Calculations on Cl_O in a-InGaZnO$_4$ (first shell of the O site before the defect is introduced: Ga at 1.83 Å, Zn at 1.93 and 1.96 Å) with r²SCAN (remark: a learned potential made the glass; not checked against measurements; one site in one model) yield a reaction energy of filling the O vacancy (negative if favourable) (from ½Cl2, charge 0 when empty and +1 when filled, Fermi level at the conduction band minimum) of -2.72 eV and a reaction energy of filling the O vacancy (negative if favourable) (from ½Cl2, charge +2 when empty and +1 when filled, Fermi level at the conduction band minimum) of -1.76 eV.
Calculations on a surface Si atom (bonded to 3 Si, and to I of the adsorbate; 0.5 Å below the adsorbate-free surface's top heavy atom; one of 3 alike) beside reacted TiI4 (split into I3Ti (on Si) and I (on Si)) on bare Si(100) in the p(2×2) buckled-dimer reconstruction (adsorbate coverage of 0.85 per nm²) with PBEsol ΔSCF on r2SCAN+rVV10 geometries (remark: its lab check passed, but had no case like this; other products may be lower) yield a core-level Si 2p3/2 binding energy (from the vacuum level of the adsorbate-free surface, calibrated to one measured line) of 105.03 eV and a core-level Si 2p3/2 binding-energy shift (relative to the substrate's own line) of 0.69 eV.